Simulation summary

Compound  System  Theory  Remark  log10 of the equilibrium fractional coverage by the intact molecule at 250 °C, ignoring reactions
amorphous SiO₂ with 4.1 OH/nm²  HfCl4 adsorbed on a full inhibitor layer of (3-aminopropyl)triethoxysilane (bound by APTES + H* → SiC7H18NO2* + C2H6O; 1.4 per nm²), in-plane cell area 1.45 nm², pressure of the gas 10 Pa  transition-state theory on HSE06-D3(BJ)//r²SCAN+rVV10  not checked against measurements; one patch of a glass that a learned potential made; the slab has a lower form; with estimated vibrations  -5.4